Calculated properties

[PBEsol+DMFT] FeB-type titanium monosilicide [No. 62], +1% biaxial strain parallel to (001): maximum PM-phase persistent d-shell moment = 0.029 μ_B, largest instantaneous d-electron local moment = 1.637 μ_B, quasiparticle mass enhancement = 1.142
[PBEsol+DMFT] MoRuAu [No. 42]: maximum PM-phase persistent d-shell moment = 0.235 μ_B, largest instantaneous d-electron local moment = 1.793 μ_B, quasiparticle mass enhancement = 1.262
[PBEsol+DMFT] LaFe2P2 [I4/mmm], at 6 GPa: maximum PM-phase persistent d-shell moment = 0.128 μ_B, largest instantaneous d-electron local moment = 1.661 μ_B, quasiparticle mass enhancement = 1.213
[PBEsol+DMFT] CrAlH6 [R-3]: maximum PM-phase persistent d-shell moment = 3.336 μ_B, largest instantaneous d-electron local moment = 3.517 μ_B
[PBEsol+DMFT] NiNO2F6 [Cmmm], at 1.5 GPa: maximum PM-phase persistent d-shell moment = 0.929 μ_B, largest instantaneous d-electron local moment = 1.528 μ_B
[PBEsol+DMFT] TiMoSSe₃ [No. 156]: maximum PM-phase persistent d-shell moment = 0.079 μ_B, largest instantaneous d-electron local moment = 1.764 μ_B, quasiparticle mass enhancement = 1.103
[PBEsol+DMFT] SrVO₂ [No. 12]: maximum PM-phase persistent d-shell moment = 2.890 μ_B, largest instantaneous d-electron local moment = 2.979 μ_B
[PBEsol+DMFT] CuAgCoBr₄ [No. 82], +1.5% [110] uniaxial strain: maximum PM-phase persistent d-shell moment = 2.901 μ_B, largest instantaneous d-electron local moment = 2.921 μ_B
[PBEsol+DMFT] MnP-type nickel monosilicide, -1% biaxial strain parallel to (100): maximum PM-phase persistent d-shell moment = 0.000 μ_B, largest instantaneous d-electron local moment = 0.971 μ_B, quasiparticle mass enhancement = 1.100
[PBEsol+DMFT] dititanium carbide (Ti₂C) [No. 164]: maximum PM-phase persistent d-shell moment = 0.101 μ_B, largest instantaneous d-electron local moment = 1.561 μ_B, quasiparticle mass enhancement = 1.130
[PBEsol+DMFT] Ba₂ScRuO₆ [No. 225] (remark: not the ground state): maximum PM-phase persistent d-shell moment = 2.308 μ_B, largest instantaneous d-electron local moment = 2.633 μ_B
[PBEsol+DMFT] SrMnF₆ [No. 166]: maximum PM-phase persistent d-shell moment = 2.943 μ_B, largest instantaneous d-electron local moment = 3.096 μ_B